| Compound | System | Theory | Remark | Normal component of the electric field within the film (negative if directed against the polarisation) [MV/cm] |
|---|---|---|---|---|
| a shorted capacitor of polar (Pca21) Hf0.5Zr0.5O2 (111) between Pt(111) electrodes | 6 cation planes thick, ordered alloy, fcc Pt strained to fit the film, abrupt single-domain model, polarization counted from cubic fluorite, with 1 O removed for each outermost cation at its top interface, polarized away from the top interface | r2SCAN+rVV10 | not checked against measurements | 5.1 |